Calculated properties

[PBEsol] ordered Mg0.75Zn0.25O (Pmm2), under biaxial strain of +1.5% in the (001) plane: lowest optical phonon frequency at Γ (imaginary shown as negative) = 100.4 1/cm, lattice thermal conductivity at 300 K, averaged over x, y and z = 21.36 W/m·K, mean κ_lat of the monoisotopic crystal at T = 300 K = 22.03 W/m·K
[HSE06] LaLuPt2 (Amm2): lowest optical phonon frequency at Γ (imaginary shown as negative) = 65.86 1/cm
[PET-MAD-S 1.6 (machine-learned potential)] TaWMo2N4 (Pmm2): lowest optical phonon frequency at Γ (imaginary shown as negative) = 98.68 1/cm
[r²SCAN] BaLaCuO4 (I4mm), under biaxial strain of +2% in the (001) plane: lowest optical phonon frequency at Γ (imaginary shown as negative) = 88.46 1/cm
[PBEsol] Sn3Pb3Si2 (P3m1), under biaxial strain of -0.5% in the (0001) plane: lowest optical phonon frequency at Γ (imaginary shown as negative) = 17.57 1/cm
[r²SCAN] TiTaGaC (P-3m1), under biaxial strain of -3% in the (0001) plane: lowest optical phonon frequency at Γ (imaginary shown as negative) = 78.82 1/cm
[HSE06] TlSbF4 (C2), +1% biaxial strain in the (001) plane: lowest optical phonon frequency at Γ (imaginary shown as negative) = 38.57 1/cm
[PBEsol] L11 PtCu (R-3m), under biaxial strain of +4.5% in the (11-20) plane: lowest optical phonon frequency at Γ (imaginary shown as negative) = 87.33 1/cm
[r²SCAN] LiVCoAl (F-43m), under biaxial strain of +1.2% in the (001) plane: lowest optical phonon frequency at Γ (imaginary shown as negative) = 230.3 1/cm
[HSE06] FeScF6 (R-3) (remark: doubtful): lowest optical phonon frequency at Γ (imaginary shown as negative) = 14.84 1/cm
[PBEsol] ordered AgAlS0.5Te0.5Se (C2), under biaxial strain of -0.5% in the (001) plane: lowest optical phonon frequency at Γ (imaginary shown as negative) = 26.76 1/cm
[MACE-MPA-0 (machine-learned potential)] BaMgZn2 (Fm-3m): lowest optical phonon frequency at Γ (imaginary shown as negative) = 70.11 1/cm
[PBEsol] ordered Ba0.75Ca0.25Se (P4/mmm): lowest optical phonon frequency at Γ (imaginary shown as negative) = 38.24 1/cm, average electronic part of the relative permittivity = 5.603, zero-frequency electronic refractive index (directional average) = 2.367, optical anisotropy Δn (ne − no) = 0.004
[PET-MAD-S 1.6 (machine-learned potential)] ZrAg5Sb (P4/mmm): lowest optical phonon frequency at Γ (imaginary shown as negative) = 47.31 1/cm
[PET-OMat-S (machine-learned potential)] Sr2AuAs (Fm-3m): lowest optical phonon frequency at Γ (imaginary shown as negative) = 60.29 1/cm
[PET-OMat-S (machine-learned potential)] InAl2NAs2 (Imm2), under biaxial strain of -1.5% in the (100) plane: lowest optical phonon frequency at Γ (imaginary shown as negative) = 96.93 1/cm
[PBEsol] Al2Ga2P2BiSb (Pmm2): lowest optical phonon frequency at Γ (imaginary shown as negative) = 44.91 1/cm
[r²SCAN] MgMoN2 (P63/mmc), +1% uniaxial strain along [0001]: lowest optical phonon frequency at Γ (imaginary shown as negative) = 120.0 1/cm, average electronic part of the relative permittivity = 11.08, zero-frequency electronic refractive index (directional average) = 3.329
[PBEsol+D3(BJ)-ATM] CaSnF6 (Fm-3m): lowest optical phonon frequency at Γ (imaginary shown as negative) = -33.97 1/cm, average electronic part of the relative permittivity = 1.934, zero-frequency electronic refractive index (directional average) = 1.391, optical anisotropy Δn (ne − no) = 0.000
[HSE06] AgAlO2 (I-42d): lowest optical phonon frequency at Γ (imaginary shown as negative) = 62.72 1/cm
[r²SCAN] CaSnN2 (P4/nmm): lowest optical phonon frequency at Γ (imaginary shown as negative) = 63.32 1/cm, average electronic part of the relative permittivity = 6.057, zero-frequency electronic refractive index (directional average) = 2.461
[HISS] ordered AuAlSe0.5S1.5 (C2), constrained to the Ag2Al2SeS3 lattice: lowest optical phonon frequency at Γ (imaginary shown as negative) = -28.47 1/cm
[PBEsol] Zr3CuZn2 (P4mm): lowest optical phonon frequency at Γ (imaginary shown as negative) = 82.61 1/cm, phonon resistivity ρph perpendicular to c at T = 300 K = 51.84 micro-ohm cm, e-ph resistivity at 300 K (I ∥ c) = 61.17 micro-ohm cm, λ = 0.621, electron mean free path λ (300 K) = 3.581 nm
[HSE06] LaGeN2F (Cmcm), -0.8% [100] uniaxial strain: lowest optical phonon frequency at Γ (imaginary shown as negative) = 57.34 1/cm
[r²SCAN] BeZn5Te6 (P3m1): lowest optical phonon frequency at Γ (imaginary shown as negative) = 28.02 1/cm
[HSE06+D3] CaMgBiI (R-3m): lowest optical phonon frequency at Γ (imaginary shown as negative) = 31.10 1/cm
[r²SCAN] Li2HgSiS2Se2 (C2): lowest optical phonon frequency at Γ (imaginary shown as negative) = 47.35 1/cm
[SOGGA11] Pb2SrS3 (Immm): lowest optical phonon frequency at Γ (imaginary shown as negative) = 56.88 1/cm
[LDA] LaCuAl2Ga (I4mm): lowest optical phonon frequency at Γ (imaginary shown as negative) = 110.2 1/cm
[r²SCAN] GeNb2GaSb2 (P-4m2): lowest optical phonon frequency at Γ (imaginary shown as negative) = 108.3 1/cm
[PET-MAD-S 1.6+D3(BJ) (machine-learned potential)] AtCl3 (Cmc2_1): lowest optical phonon frequency at Γ (imaginary shown as negative) = 36.49 1/cm
[r²SCAN] Ta4Au (Fmmm), -3% equibiaxial strain in (010), other strain components zero: lowest optical phonon frequency at Γ (imaginary shown as negative) = 25.08 1/cm